DFT results

- Ga2Se2Te (I41md), aluminum-for-gallium substitution (Al_Ga), 1 out of 12: DFT-r2SCAN substitutional energy -0.6 eV
- ZrAuGa (Pnma), silicon-for-gallium substitution (Si_Ga), 1 out of 8: BEEF-vdW (remark: doubtful: it includes the strain energy of another functional's geometry) substitutional energy -0.2 eV
- chalcopyrite MgSiP2 (I-42d), tin-for-magnesium substitution (Sn_Mg), 1 out of 10: PBEsol+D3(BJ) (remark: doubtful: it includes the strain energy of another functional's geometry) substitutional energy 2.4 eV
- Zr2PtSi2 (C2/m), titanium-for-zirconium substitution (Ti_Zr), 1 out of 14: DFT-HSE06 substitutional energy 0.8 eV
- Mg9Si5 (P63/m), indium-for-silicon substitution (In_Si) (site 3 of 3), 1 out of 10: DFT-PBEsol substitutional energy 0.4 eV
- Mg2Cu3Ge (P63/mmc), cadmium-for-magnesium substitution (Cd_Mg), 1 out of 12: AM05 (remark: doubtful: it includes the strain energy of another functional's geometry) substitutional energy 0.5 eV
- Mn2Pd5Cu (I4/mmm), Ni substituting for Cu, 1 in 4: DFT-r2SCAN substitutional energy 0.4 eV
- double perovskite MgLa2GeO6, europium-for-lanthanum substitution (Eu_La), 1 out of 6: SevenNet-l3i5 (machine-learned potential) substitutional energy 2.0 eV
- LaYAuSi3 (Fmmm), zinc-for-gold substitution (Zn_Au), 1 out of 4: PET-OMAD-S (machine-learned potential) substitutional energy 0.9 eV
- Fe4CoNi3 (I4/mmm), silver-for-nickel substitution (Ag_Ni) (next to 2 Co, 8 Fe and 2 Ni), 1 out of 12: DFT-r2SCAN substitutional energy 1.5 eV
- Ba2GeSe4 (P21/m), P substituting for Se (site 2 of 3), 1 in 16: DFT-r2SCAN substitutional energy 2.3 eV
- PtAgO2 (P2/m), Hg substituting for Ag (site 2 of 2), 1 in 6: DFT-r2SCAN substitutional energy 0.7 eV